{"compound": "Ca5PdAg4 intermetallic", "space_group": "P4/mmm, no. 123", "system": "(110) face, thickness t = 7.6 Å", "method": "r2SCAN", "mean nearest-neighbor separation [Å]": 3.058, "vertical distance between the film's topmost and bottommost nuclei [Å]": 5.223, "shortest interatomic distance [Å]": 2.867}
{"compound": "ThCr2Si2-type ErFe2Ge2 (100) surface", "system": "thickness t = 5.9 Å", "method": "PBEsol", "remark": "doubtful", "mean nearest-neighbor separation [Å]": 2.418, "vertical distance between the film's topmost and bottommost nuclei [Å]": 4.335, "shortest interatomic distance [Å]": 2.235}
{"compound": "barium tungsten nitride BaWN3", "space_group": "C2/m, no. 12", "system": "(110) face, thickness t = 14.9 Å", "method": "HSE06", "mean nearest-neighbor separation [Å]": 1.890, "vertical distance between the film's topmost and bottommost nuclei [Å]": 14.02, "shortest interatomic distance [Å]": 1.313}
{"compound": "YMoN3", "space_group": "Ama2", "system": "(100) surface, 7.4 Å film", "method": "HSE06", "mean nearest-neighbor separation [Å]": 1.884, "vertical distance between the film's topmost and bottommost nuclei [Å]": 5.871, "shortest interatomic distance [Å]": 1.700}
{"compound": "HfTiN2", "space_group": "P-3m1", "system": "(10-10) surface, 3.6 Å film", "method": "r2SCAN", "mean nearest-neighbor separation [Å]": 2.024, "vertical distance between the film's topmost and bottommost nuclei [Å]": 3.781, "shortest interatomic distance [Å]": 1.870}
{"compound": "Zr4Sb2AsP (11-20) surface", "space_group": "P-3m1, no. 164", "system": "thickness t = 5.7 Å", "method": "PBEsol", "mean nearest-neighbor separation [Å]": 2.602, "vertical distance between the film's topmost and bottommost nuclei [Å]": 4.244, "shortest interatomic distance [Å]": 2.449}
{"compound": "In3Al2N2P3 (010) surface", "space_group": "Imm2, no. 44", "system": "thickness t = 3.8 Å", "method": "HSE06", "mean nearest-neighbor separation [Å]": 2.179, "vertical distance between the film's topmost and bottommost nuclei [Å]": 7.223, "shortest interatomic distance [Å]": 1.984}
{"compound": "Ca2LaSbO6 (001) surface", "space_group": "P21/c, no. 14", "system": "thickness t = 4.1 Å", "method": "HSE06", "mean nearest-neighbor separation [Å]": 2.068, "vertical distance between the film's topmost and bottommost nuclei [Å]": 3.394, "shortest interatomic distance [Å]": 1.942}
{"compound": "V3Mo intermetallic", "space_group": "Cmcm, no. 63", "system": "(010) face, thickness t = 12.6 Å", "method": "r2SCAN", "mean nearest-neighbor separation [Å]": 2.510, "vertical distance between the film's topmost and bottommost nuclei [Å]": 10.57, "shortest interatomic distance [Å]": 2.461}
{"compound": "strontium monogermanide", "system": "(001) thin film, approximately 10 Å thick, with Ca on the outermost Sr sites", "method": "PBEsol", "mean nearest-neighbor separation [Å]": 2.880, "distance between the outermost atomic planes [Å]": 8.410, "distance from a substituted site to the nearest host atom in the film [Å]": 3.183}
{"compound": "BaMg2Ga6", "space_group": "Immm", "system": "(100) surface, 6.5 Å film", "method": "r2SCAN", "mean nearest-neighbor separation [Å]": 2.643, "vertical distance between the film's topmost and bottommost nuclei [Å]": 4.683, "shortest interatomic distance [Å]": 2.417}
{"compound": "La2YScO6", "space_group": "P21/c", "system": "(010) surface, 5.9 Å film", "method": "r2SCAN", "mean nearest-neighbor separation [Å]": 2.129, "vertical distance between the film's topmost and bottommost nuclei [Å]": 4.785, "shortest interatomic distance [Å]": 1.976}
{"compound": "Ta2W4Mo intermetallic", "space_group": "Cm, no. 8", "system": "(010) face, thickness t = 4.5 Å", "method": "r2SCAN", "mean nearest-neighbor separation [Å]": 2.595, "vertical distance between the film's topmost and bottommost nuclei [Å]": 2.498, "shortest interatomic distance [Å]": 2.549}
{"compound": "CoPt2Al4 intermetallic", "space_group": "R-3m, no. 166", "system": "(0001) face, thickness t = 20.3 Å", "method": "r2SCAN", "mean nearest-neighbor separation [Å]": 2.521, "vertical distance between the film's topmost and bottommost nuclei [Å]": 18.45, "shortest interatomic distance [Å]": 2.492}
{"compound": "CsZnInP2", "space_group": "C2/m", "system": "(010) surface, 8.3 Å film", "method": "HSE06", "mean nearest-neighbor separation [Å]": 2.662, "vertical distance between the film's topmost and bottommost nuclei [Å]": 7.186, "shortest interatomic distance [Å]": 2.287}
{"compound": "calcium chromium oxide CaCrO3", "space_group": "Pnma, no. 62", "system": "(001) face, thickness t = 5.2 Å", "method": "r2SCAN", "remark": "not the ground state", "mean nearest-neighbor separation [Å]": 1.894, "vertical distance between the film's topmost and bottommost nuclei [Å]": 4.560, "shortest interatomic distance [Å]": 1.701}
{"compound": "Zr5Rh4Cu intermetallic", "space_group": "P4/mmm, no. 123", "system": "(110) face, thickness t = 4.6 Å", "method": "r2SCAN", "mean nearest-neighbor separation [Å]": 2.613, "vertical distance between the film's topmost and bottommost nuclei [Å]": 2.410, "shortest interatomic distance [Å]": 2.577}
{"compound": "Fe2Pt intermetallic", "system": "(001) thin film, approximately 11 Å thick, with Cu on the outermost Fe sites", "method": "PBEsol", "mean nearest-neighbor separation [Å]": 2.565, "distance between the outermost atomic planes [Å]": 9.231, "distance from a substituted site to the nearest host atom in the film [Å]": 2.551}
{"compound": "GaAl3AsSb3 (11-20) surface", "space_group": "P3m1, no. 156", "system": "thickness t = 10.7 Å", "method": "r2SCAN", "mean nearest-neighbor separation [Å]": 2.570, "vertical distance between the film's topmost and bottommost nuclei [Å]": 9.188, "shortest interatomic distance [Å]": 2.396}
{"compound": "Pd2AgSn intermetallic", "space_group": "Fm-3m, no. 225", "system": "(110) face, thickness t = 4.5 Å", "method": "r2SCAN", "mean nearest-neighbor separation [Å]": 2.739, "vertical distance between the film's topmost and bottommost nuclei [Å]": 2.884, "shortest interatomic distance [Å]": 2.725}
{"compound": "scandium platinum zinc silicide Sc3PtZn3Si2", "space_group": "P-62m, no. 189", "system": "(10-10) face, thickness t = 16.9 Å", "method": "r2SCAN", "mean nearest-neighbor separation [Å]": 2.586, "vertical distance between the film's topmost and bottommost nuclei [Å]": 15.82, "shortest interatomic distance [Å]": 2.498}
{"compound": "HfAsP (100) surface", "space_group": "P4/nmm, no. 129", "system": "thickness t = 10.7 Å", "method": "r2SCAN", "mean nearest-neighbor separation [Å]": 2.623, "vertical distance between the film's topmost and bottommost nuclei [Å]": 9.216, "shortest interatomic distance [Å]": 2.443}
{"compound": "Ag7Cu intermetallic", "space_group": "Cmmm, no. 65", "system": "(100) face, thickness t = 15.5 Å", "method": "r2SCAN", "mean nearest-neighbor separation [Å]": 2.743, "vertical distance between the film's topmost and bottommost nuclei [Å]": 15.05, "shortest interatomic distance [Å]": 2.658}
{"compound": "Sc4Pt2Ag intermetallic", "space_group": "R-3m, no. 166", "system": "(10-11) face, thickness t = 7.9 Å", "method": "PBEsol", "mean nearest-neighbor separation [Å]": 2.651, "vertical distance between the film's topmost and bottommost nuclei [Å]": 6.995, "shortest interatomic distance [Å]": 2.573}